Computed values

Ba3AgNbS6 (R-3c) by r2SCAN+rVV10 => average Ag Bader charge 0.49 e, average Ba Bader charge 1.48 e, average Nb Bader charge 2.11 e, average S Bader charge -1.17 e
BiIn2SnSe4 (P2/m) by r2SCAN+rVV10 => average Bi Bader charge 1.00 e, average In Bader charge 0.79 e, average Sn Bader charge 0.91 e, average Se Bader charge -0.87 e